C8H7BrO2 (P-1, #2), under 4 GPa / GAM / calculated energy band gap 2.04 eV
Sc5C (R-3m), +1.5% shear strain between [11-20] and [1-100] / r2SCAN meta-GGA / calculated energy band gap 0.00 eV
Ca3MnBi2O9 (P-3m1, #164) / HSEsol / calculated energy band gap 0.00 eV
Ba4YSbSe8 (Cmmm, #65) / vdW-DF-C09 / calculated energy band gap 0.00 eV